At the r2SCAN+rVV10 level, a surface Ir atom (bonded to 9 Ir, and to O of the adsorbate; 0.1 Å above the adsorbate-free surface's top heavy atom; one of 6 alike) beside reacted O3 (split into O2 (on Ir) and O (on Ir)) on pristine iridium (111) substrate (coverage 0.98 per nm²) (remark: other products may be lower) shows an Ir-Ir bond length (min) of 2.66 Å, a length of the longest iridium–iridium bond of 2.78 Å and a surface–adsorbate Ir–O bond length of 2.03 Å.